{"compound": "Si: the Si(001) surface with 4 O added, structure 82583e", "method": "PBEsol", "energy change from the start [eV]": -1.54}
{"compound": "HfO2: polar orthorhombic HfO2 with 1 O, 1 Si, 1 Y and 1 H added, and 2 Hf removed, in charge state −2, structure 9f641b", "method": "PBEsol", "energy change from the start [eV]": -0.92}
{"compound": "SiC: 4H-SiC with 3 N added and 1 C removed, structure 1f2977", "method": "PBEsol", "energy change from the start [eV]": -0.90}
{"compound": "Cu: the Cu(111) surface with 1 Cl, 2 Cu and 1 S added, structure de6ef3", "method": "r2SCAN", "energy change from the start [eV]": -0.70}
{"compound": "Al2O3: α-Al2O3 with 1 F and 2 O added, in charge state −1, structure b35fd5", "method": "PBEsol", "energy change from the start [eV]": -0.14}
{"compound": "AlN: AlN with 3 H added, in charge state +1, structure a70455", "method": "r2SCAN", "energy change from the start [eV]": -0.18}
{"compound": "GaN: the GaN(10−10) surface with 2 N and 4 H added, structure 03b19a", "method": "PBEsol", "energy change from the start [eV]": -1.01}